| Crystal | Functional | Remark | Migration barrier of the pair of substitutional Hf and a vacancy on Ru sites (along [1-100]) [eV] | Migration barrier of the pair of substitutional Hf and a vacancy on Ru sites (along [11-2-6]) [eV] |
|---|---|---|---|---|
| boundary diffusion of Hf in hcp Ru along the (11-21)[1-100] symmetric tilt boundary | DFT (PBEsol) | the same calculation in r2SCAN missed its lab check | 1.94 | 1.98 |